{"formula": "pristine W(110)", "case": "HfI4 adsorbed on a full inhibitor layer of ethanol (bound by EtOH → C2H5O* + ½ H2; 6.7 per nm²), less one molecule per cell,, 1.48 nm² cell, gas at 10 Pa", "xc": "transition-state theory on optB88-vdW//r2SCAN+rVV10", "remark": "not checked against measurements; the reference layer relaxed to a lower form; with estimated vibrations", "log10 of the equilibrium fractional coverage by the intact molecule at 250 °C, ignoring reactions": -8.7}
{"formula": "SiO₂(101) (α-cristobalite, 4.9 surface Cl/nm²)", "case": "HfCl4 adsorbed, 1.63 nm² cell, gas at 10 Pa", "xc": "transition-state theory on r2SCAN+rVV10", "remark": "not checked against measurements", "log10 of the equilibrium fractional coverage by the intact molecule at 250 °C, ignoring reactions": -9.9}